Calculated properties

TiZnIn (space group P63/mmc) / HSE12s / N(E) within ~0.2 eV of E_F: 0.301 states/eV per atom / Hill-averaged shear modulus G_H: 58.88 GPa / E_Hill: 148.6 GPa / c11: 183.3 GPa / c12: 91.39 GPa / c13: 45.89 GPa
orthorhombic Y2PbSi (space group Amm2) / r2SCAN meta-GGA / N(E) within ~0.2 eV of E_F: 0.483 states/eV per atom / average v_F: 4.867 10⁵ m/s / Hill-averaged shear modulus G_H: 44.63 GPa / E_Hill: 111.5 GPa / VRH Poisson's ratio: 0.249 / polycrystalline longitudinal sound velocity: 4.447 km/s
Sr2Au3Ag4 (space group Fmmm) / r2SCAN meta-GGA / N(E) within ~0.2 eV of E_F: 0.332 states/eV per atom
hexagonal V2MoCrN4 (space group P-6m2) / GGA-PBEsol / N(E) within ~0.2 eV of E_F: 0.481 states/eV per atom / Hill-averaged shear modulus G_H: 252.2 GPa / E_Hill: 614.5 GPa / c11: 646.8 GPa / c12: 176.4 GPa / c13: 201.7 GPa
monoclinic InAuAs2 (space group C2/m) / vdW-DF2 / N(E) within ~0.2 eV of E_F: 0.245 states/eV per atom / average v_F: 8.504 10⁵ m/s
hexagonal Mg4IrPtAl2 (space group P-6m2), at 6 GPa / r2SCAN meta-GGA / N(E) within ~0.2 eV of E_F: 0.423 states/eV per atom
monoclinic Sr2Hg2InGa5 (space group C2) / DFT-LDA / N(E) within ~0.2 eV of E_F: 0.319 states/eV per atom
hexagonal Zr4InSiC2 (space group P-6m2) / WC / N(E) within ~0.2 eV of E_F: 0.361 states/eV per atom